Computed values

| Compound | Symmetry | System | Method | Remark | Result |
|---|---|---|---|---|---|
| Cu substituting for Si at the coincidence interface of Si-terminated CoSi2(111) with Si-terminated 3C-SiC(111) | - | one solute atom per 1.10 nm², matched at 9:13 surface cells, rotated by 13.9°, SiC strained by 1.5% and 1.5% | RPBE | not checked against measurements; an idealized interface, with no sites tried inside the SiC | segregation energy from a substitutional site in bulk CoSi2 (negative if bound) (most stable site) -0.36 eV |
| asymmetric coincidence-site-lattice GB in bcc Mo, Σ = 75, 52.2°, (3 -4 0)/(2 -11 10), with H interstitial | - | MLFF-screened site, rank 190 out of 210 counting from the most stable, areal solute concentration 0.67 atoms/nm² | RPBE | not checked against measurements | segregation energy from its most stable site in bulk Mo (negative if bound) -0.07 eV |
| amorphous Ga-Zn mixed oxide with a molar Ga-to-Zn ratio of 1:1 | - | O atom (neighbours Ga at 1.86 Å (which has 4 O), Ga at 1.93 Å (4 O), Ga at 1.97 Å (4 O); 1.86 Å from the defect) at an O vacancy (charge +2; the missing O was bonded to 2 Ga and 1 Zn; nearest metals Ga at 2.0 Å, Ga at 2.4 Å, Zn at 2.7 Å, Ga at 3.5 Å and Ga at 3.7 Å) | HSE06 ΔSCF on r²SCAN geometries | not checked against measurements; a learned potential made the glass; without the cell's charged background, about 0.2 eV higher per unit of positive charge | core-level O 1s binding-energy shift (relative to its element's mean in the defect-free film) 0.94 eV |
| beta-Ga2O3 | C2/m | C on O's site next to Ge on Ga's site, in its lowest form at each charge | HSE06 | not checked against measurements | relaxation volume (charge -1, Fermi level at the valence band top) 8.0 Å³; relaxation volume (charge -1, Fermi level at the conduction band bottom) 0.5 Å³; slope of the formation energy with tensile biaxial strain in the (001) plane (charge -1, Fermi level at the valence band top) -143 meV/%; slope of the formation energy with tensile strain under uniaxial stress along [100] (charge -1, Fermi level at the valence band top) -63 meV/% |
| single Ca atom on suspended single-layer InSe with one V_Se in the top face | - | adatom arriving from the upper side, at its relaxed position | r²SCAN+rVV10 | this method missed its lab check | height above the sheet's mid-plane 3.84 Å |
| amorphous In-Ga-Zn oxide (In:Ga:Zn = 1:1:2) | - | O atom (bonded to 2 In and 2 Ga; to 1 In and 2 Ga without the defect; 2.98 Å from the defect) at an O vacancy holding one H (charge +1; as H on metal; the missing O was bonded to 1 In and 2 Zn; nearest metals Zn at 1.9 Å, Zn at 1.9 Å, In at 2.8 Å, Ga at 3.2 Å and Ga at 3.4 Å) | HSE06 on r²SCAN geometries | such values missed their lab check; a learned potential made the glass | quadrupole coupling C_Q of ¹⁷O -3.43 MHz |
| adlayer of EtCp on Al-terminated Ni2Al3(10-11) | - | surface cell area 1.21 nm² | RPBE//rev-vdW-DF2 | not checked against measurements | mean formation energy per adsorbate (0.8 per nm², against CH4(g) and H2(g)) 7.31 eV; mean formation energy per adsorbate (1.7 per nm², against CH4(g) and H2(g)) 7.59 eV; mean formation energy per adsorbate (2.5 per nm², against CH4(g) and H2(g)) 7.82 eV; mean formation energy per adsorbate (3.3 per nm², against CH4(g) and H2(g)) 8.05 eV; mean formation energy per adsorbate (4.1 per nm², against CH4(g) and H2(g)) 8.27 eV |
| Fe adatom at a close-packed Rh(100) step | - | - | r²SCAN+rVV10 | the program warned about an electronic state; the slab's magnetism may be an artefact | energy at the step's foot relative to the terrace -0.322 eV |